compound, symmetry, case, expt., method, remark, calculated band gap [eV]
InAlPSb, P2₁/m, -, -, HSE06, -, 0.00
C₄Br₆, R3̄m, at 4.5 GPa, -, r2SCANh, -, 3.04
Y₅ScAl₂O₂ (yttrium scandium aluminum oxide), Amm2, -, -, r²SCAN, -, 0.00
Cd₂SSe, P3m1, -, -, GW (G0W0@PBE), -, 1.52
CaS₂C₂O₆F₆, R3̄, (0001) in-plane biaxial strain of -2.4%, -, HSE06+D3(BJ), -, 8.72
wurtzite-stannite Ag₂HgSnSe₄, -, uniaxially strained by +2% along [001], -, HSE06, -, 0.45
intermetallic TaPt₆Pb, Amm2, (100) in-plane biaxial strain of +1%, -, HSE06, -, 0.00
2H-BaNiO3, P63/mmc, -2% biaxial strain in the (0001) plane, -, LDA, -, 0.90
PtNi₃O₆ (platinum nickel oxide), R3, -, -, M06-SX, not the ground state, 1.80
La₂Ir₃NiP₄ (lanthanum iridium nickel phosphide), P4̄m2, "+1.2% shear, axes [110] and [001]", -, PBEsol+DMFT, -, 0.00
intermetallic Ru₃Pt₂Ni, P3m1, -, -, HSE06, -, 0.00
Ge₄Sn₂S₃Te₃, P3m1, -, -, evGW@r2SCAN, -, 0.15
Sn₅STe₄, R3m, -, -, HSE06, -, 0.00
V10Cr, C2/m, -, -, r2SCAN+rVV10, -, 0.00
B4N2AsSb, P-4m2, -, -, WC, -, 0.00
B11 TiAu, P4/nmm, +3% biaxial strain in the (110) plane, -, HSE12, -, 0.00
intermetallic Ta₆V₂Pd, Immm, uniaxially strained by +0.5% along [010], -, BEEF-vdW, -, 0.00
Rb₄O₈ICl₃, Imm2, -, -, MS2, -, 2.07
Al₄B₃Sb₇, Imm2, -, -, PBEsol, -, 0.18
SnGeSi8, Imm2, -, -, PBE0, -, 1.51
Pb2GeS4, P21/m, -, "Pb2GeS4 (α, monoclinic, P21/c): band gap 2.29 eV", TASK, -, 2.46
K3Au2Br5, I4/mmm, -, -, HSEsol, -, 0.97
Ti₂Si₂WC₅, P3m1, -, -, rSCAN, -, 0.00
rock-salt YTe, Fm-3m, -, "band gap 0 eV (a metal, no gap)", HSE06, -, 0.00
GdAg2In, Fm-3m, -, -, HISS, -, 0.00
intermetallic Sc₄RhPt₂Ga, R3̄m, -, -, PBEsol, -, 0.00
ReTe₂Cl₁₂, P1̄, uniaxially strained by +1.2% along [001], -, GW (G0W0@r2SCAN), -, 2.60
CS₁₄, R3̄m, at 1.5 GPa, -, r2SCAN+D3(BJ)-ATM, -, 2.54
MgAg2GeSe4, Ama2, -, -, HSE06, -, 1.14
Sr2Ca2Ga3GeN4, Pm, on the lattice of Sr2Ca2Si3GeN4, -, HSE06, -, 0.00
intermetallic Mn₆Ga₂Al, C2/m, -, -, HSEsol, -, 0.00
FeIr4, C2/m, -, -, HSE06, -, 0.00